Computed values

TlC2O2 (C2/m) | DFT-r2SCAN | cell volume per atom 15.8 Å^3/atom
KAlF4 (Cm, #8) | DFT-HSE06 | computed minimum direct energy gap 9.38 eV
LiTcB4 (Immm) | DFT-r2SCAN | mass density 5.06 g/cm³ | signed distance to the hull of all other phases (positive above) 89 meV atom⁻¹ | cohesion energy 5.70 eV/atom | electronic density of states at the Fermi level N(E_F) 0.14 per eV per atom
YBCO (Ba2YCu3O7) | DFT-r2SCAN | rms Fermi velocity 3.74 10⁵ m/s
NaSn (P4/mmm, #123) | DFT-PBEsol | logarithmically averaged phonon energy ħω_log 8.5 meV | clean-limit London penetration depth 33 nm | ξ_0 (clean limit) 462 nm | superconducting gap anisotropy on the Fermi surface 100 % | λ⟨ω²⟩ 60 meV²
Gd2Ni3B6 (Cmmm, #65) | a learned potential, quasi-harmonic to first order, on a structure that the potential relaxed and DFT didn't | direction-averaged linear CTE at 300 K (MLIP) 8.1 10⁻⁶/K | average linear CTE (300–1000 K, MLIP) 9.6 10⁻⁶/K | average Grüneisen parameter at 300 K from a machine-learning potential 1.51 | thermal pressure coefficient at 300 K from a machine-learning potential 4.34 MPa/K | a-axis CTE at 300 K (MLIP) 4.7 10⁻⁶/K | α_b (300 K, MLIP) 7.2 10⁻⁶/K
LuIrC (P42/mmc, #131) | r2SCAN+rVV10, for the best-conducting or the mean polarisation | energy of the first plasmon for the polarisation of highest conductivity or averaged over polarisations 17.74 eV
Rb2AgSbCl6 (Fm-3m, #225) | DFT-r2SCAN | electron effective mass for density of states calculations 0.912 m₀ | lightest principal electron mass 0.367 m₀ | largest principal value of the conduction-band effective mass tensor 0.367 m₀ | energy separation to the next conduction band at the CBM 2.11 eV | valence-band DOS effective mass 1.234 m₀ | m_h* along the lightest direction 0.454 m₀
Na2Sr2Hg (P4/mmm, #123) | r2SCAN, for the best-conducting or the mean polarisation | energy of the first plasmon for the polarisation of highest conductivity or averaged over polarisations 4.31 eV
KBrO3 (R3m, #160) | DFT-r2SCAN | mass density 3.28 g/cm³ | signed distance to the hull of all other phases (positive above) 145 meV atom⁻¹ | cohesion energy 2.81 eV/atom; vs measured: density 3.27 g/cm³
cubic Zr2C (Fd-3m, #227) | DFT-r2SCAN | cell volume per atom 17.5 Å^3/atom
Sn5O2(PO4)2 (C2, #5) | DFT-r2SCAN | net magnetization 0.00 μB/atom